Task: estimate the harmonic transition-state theory on optB88-vdW//rev-vdW-DF2 result for the reaction CH3CH(CH3)C(CH3)CH3* → CH3C(CH3)C(CH3)CH3* + H* on Al/Ru-terminated RuAl(110) (remark: the same calculation in rev-vdW-DF2 missed its lab check on barriers).
Answer: log10 of the reverse rate constant in s⁻¹ at 300 °C, per site at unit coverages 7.0